Calculated properties

crystal; symmetry; system; functional; V/N [Å^3/atom]
InFeNP; Pmm2; -3% biaxial strain in the (001) plane; PBEsol; 14.8